First-principles data

Compound, Space group, Functional, Remark, Theoretical lowest direct bandgap [eV], Theoretical band-gap energy (incl. SOC) [eV], Theoretical minimum direct band gap with spin-orbit coupling [eV]
TlPmCdCl₆ (thallium promethium cadmium chloride), P3̄1c, HSE06, 4f levels left out, 4.57, 4.54, 4.54